DFT results

* Mo₂W(010) surface [C2/m], 8.9 Å slab: r2SCAN work function 4.76 eV